{"formula": "hydroxylated monoclinic HfO2(-111), with 2.3 terminal OH and 2.3 bridging OH per nm²", "case": "reaction O-H* + HfCl4 → O-HfCl3* + HCl at a full inhibitor layer of (dimethylamino)trimethylsilane (bound by SiMe3(NMe2) + H* → SiC3H9* + C2H7N; 3.1 per nm²), 1.31 nm² cell, gas at 10 Pa", "xc": "transition-state theory on optB88-vdW//r2SCAN+rVV10", "remark": "not checked against measurements; a higher saddle may lie on the way; an unconfirmed saddle; other bonds change too; with estimated vibrations", "log10 of the net rate per site in s⁻¹ at 150 °C, for this reaction in the absence of competing ones": -33.0, "log10 of the net rate per site in s⁻¹ at 250 °C, for this reaction in the absence of competing ones": -27.0, "log10 of the net rate per site in s⁻¹ at 350 °C, for this reaction in the absence of competing ones": -22.9}